When TaOCl$_{2}$ (space group C2/m, no. 12) is calculated with r2SCAN+D4, the ρ is 5.46 g/cm3 and the energy above the convex hull of competing phases is -11 meV atom⁻¹. When In$_{2}$La (space group P6/mmm, no. 191) is calculated with r2SCAN, the ρ is 7.21 g/cm3, the energy above the convex hull of competing phases is 17 meV atom⁻¹ and the electronic density of states at the Fermi level N(E$_{F}$) is 0.55 per eV per atom. We ran r2SCAN+rVV10 on WCaO$_{4}$ (space group I4$_{1}$/amd, no. 141) and found that its ρ is 5.37 g/cm3, its energy above the convex hull of competing phases is 73 meV atom⁻¹ and its cohesive energy is 6.51 eV/atom. In the lab, WCaO4 (scheelite, I41/a) shows a density of 6.1 g/cm³ (single crystal). When antifluorite Li$_{2}$S is calculated with r2SCAN, the ρ is 1.65 g/cm3 and the energy above the convex hull of competing phases is -791 meV atom⁻¹. Measurements on it find a density of 1.66 g/cm³ (given as specific gravity).